Calculated properties

Calculations on an undercoordinated Si site (three C neighbors, one dangling bond) to which H has been added near the boundary between SiO2 and the polar planes of 4H-SiC (model 3) (distance from interface 1 0.7 Å, within 4H-SiC, (0001) Si-face in contact with SiO2) with HSE06 (remark: one site in one model; shallow levels aren't counted; a lower structure may be missing) yield an energetically favored charge state across the whole 4H-SiC bandgap of 0.00 e.